Simulation summary

HSE06 on r2SCAN+rVV10 geometries gives orthorhombic Pca2_1 HfO₂:Ce with Ce on 6.25% of cation sites and the dopants put into adjacent cation planes in turn, the planes normal to the polar phase's c axis (mechanically free, Hf₃₀Ce₂O₆₄ cell, homogeneous polarization reversal along the pathway through the tetragonal polymorph) (remark: not checked against measurements) a switching barrier of 64.4 meV per formula unit.
HSE06 on r2SCAN+rVV10 geometries gives polar orthorhombic (Pca21) HfO2 (stress-free, uniform polarization reversal with the polar and spacer layers swapping roles) (remark: not checked against measurements; may be too low, as this method's own top may lie elsewhere; another path to the same state is lower) a switching barrier of 49.1 meV per formula unit.
r2SCAN predicts that polar orthorhombic (Pca21) Hf0.5Zr0.5O2 with uncompensated vacancies on 3.12% of the O sites (stress-free, one quasi-random Hf16Zr16O62 cell, lowest unconstrained path found for polarization reversal in 32 formula units) (remark: not checked against measurements; a path that begins at a vacancy wasn't tried) has a switching barrier of 57.3 meV per formula unit.
r2SCAN+rVV10 predicts that cation–anion codoped Pca2₁ HfO₂ (Al on 3.12% of cation sites, F on 1.56% of anion sites) (stress-free boundary conditions, one quasirandom Hf₃₁AlO₆₃F simulation cell, whole-cell polarization switching that swaps polar and spacer layers) (remark: not checked against measurements) has a switching barrier of 77.6 meV per formula unit, an energy of the reversed state relative to the start, with the dopants left in place of 14.6 meV per formula unit and a spontaneous polarization (half the charge switched along c) of 50.2 μC/cm².
r2SCAN+rVV10 gives polar orthorhombic (Pca21) HfO₂ with 6.25% Si on the cation sites, the dopants filling adjacent cation planes in turn, normal to the b axis (mechanically free, Hf₃₀Si₂O₆₄ cell, homogeneous polarization reversal along the pathway through the tetragonal polymorph) (remark: not checked against measurements; the path passes a structure below both polar states) a switching barrier of 2.1 meV per formula unit.
r2SCAN gives polar orthorhombic (Pca21) ZrO2 with Lu on 12.5% of the cation sites and compensating vacancies on 3.12% of the O sites (stress-free, one quasi-random Zr28Lu4O62 cell, uniform polarization reversal through the tetragonal structure) (remark: not checked against measurements) a switching barrier of 10.9 meV per formula unit, an energy of the reversed state relative to the start, with the dopants left in place of 1.8 meV per formula unit and a spontaneous polarization (half the charge switched along c) of 36.2 μC/cm².
r2SCAN+rVV10 gives polar orthorhombic (Pca21) ZrO₂ with B on 6.25% of the cation sites and compensating vacancies on 1.56% of the O sites (zero external stress, single Zr₃₀B₂O₆₃ SQS cell, concerted ferroelectric switching via tetragonal geometry) (remark: not checked against measurements; the saddle didn't fully converge; the band's highest image may be no saddle; the tetragonal structure is distorted) a switching barrier of 69.5 meV per formula unit.
r2SCAN+rVV10 gives polar orthorhombic (Pca21) Hf₀.₅Zr₀.₅O₂ with Ca on 3.12% of the cation sites and compensating vacancies on 1.56% of the O sites (biaxially strained (-1%) (001) film, single Zr₁₆Hf₁₅CaO₆₃ SQS, coherent polarization reversal, O-crossing path through Pbcm (cation planes traversed)) (remark: not checked against measurements) a switching barrier of 148.1 meV per formula unit, an energy of the reversed state relative to the start, with the dopants left in place of 0.9 meV per formula unit and a spontaneous polarization (half the charge switched along c) of 65.4 μC/cm².